DFT (LDA) predicts that F2O6P2Ti in P-3 has a bulk modulus of 44 GPa.
DFT-PBEsol predicts that Ba5O2S4Sr in C2/m has a bulk modulus of 53 GPa.
DFT-PBEsol gives CdAs2 in I4122 a bulk modulus of 45 GPa.
DFT-PBEsol gives Cd3ClI2Sb in Pm a bulk modulus of 16 GPa.
DFT-PBEsol gives Cd4Se3O in P-43m a bulk modulus of 61 GPa.
DFT-HSE06 gives In3GaN3Sb in Pmm2 a bulk modulus of 96 GPa.
DFT-PBEsol predicts that AlInS3 in R32 has a bulk modulus of 91 GPa.
DFT-PBEsol gives CsGaSe2 in C2 a bulk modulus of 12 GPa.
MACE-MPA-0 (machine-learned potential) predicts that Al2LuO6Sc in R3 has a bulk modulus of 160 GPa.
DFT-PBEsol gives CsK2BiF6 in R3 a bulk modulus of 25 GPa.
DFT-PBEsol gives In3Al2P2As3 in R3m a bulk modulus of 66 GPa.
PET-OMat-S (machine-learned potential) predicts that IrNb3Ni2 in P4/mmm has a bulk modulus of 199 GPa.
PET-OMAD-S (machine-learned potential) predicts that MgBePb2P4 in I-4 has a bulk modulus of 59 GPa.
PET-OMat-S (machine-learned potential) gives CsK2AgO2 in I4/mmm a bulk modulus of 27 GPa.
PET-MAD-S 1.6 (machine-learned potential) gives HgS3TeZn3 in Pmm2 a bulk modulus of 63 GPa.
MACE-MPA-0 (machine-learned potential) gives CuSc2Zr2 in I4/mmm a bulk modulus of 67 GPa.
PET-OMat-S (machine-learned potential) predicts that Ge2S3Sr in P-3m1 has a bulk modulus of 58 GPa.
DFT-PBEsol gives MgPZr3 in Pm-3m a bulk modulus of 100 GPa.
DFT-PBEsol gives CsFH2Mg in P4/mmm a bulk modulus of 44 GPa.
DFT-HSE06 predicts that AgSr2 in Pnnm has a bulk modulus of 17 GPa.
DFT-PBEsol predicts that CdRh2Sn3 in Fmmm has a bulk modulus of 104 GPa.
DFT-PBEsol gives Mg6Ir2Cu in P-3m1 a bulk modulus of 87 GPa.
DFT-r2SCAN predicts that AuCsS in Cmcm has a bulk modulus of 16 GPa.
DFT-PBEsol gives NbPt2V in P4/mmm a bulk modulus of 262 GPa.
DFT-PBEsol gives Cu2HgSe4Si in I-42m a bulk modulus of 69 GPa.
DFT (LDA) gives Al2SiTe in I-42d a bulk modulus of 59 GPa.
DFT-PBEsol gives CuInSiO4 in Imma a bulk modulus of 140 GPa.
DFT (LDA) predicts that As4SSeTe4 in P2/m has a bulk modulus of 41 GPa.
MACE-MPA-0 (machine-learned potential) gives YScSbAsO8 in I-4m2 a bulk modulus of 140 GPa.
DFT-HSE06 predicts that HNb2 in C222 has a bulk modulus of 193 GPa.
DFT-PBEsol gives AlAsGa6Sb6 in Imm2 a bulk modulus of 54 GPa.
DFT-PBEsol gives C3Hf2Nb in P-3m1 a bulk modulus of 273 GPa.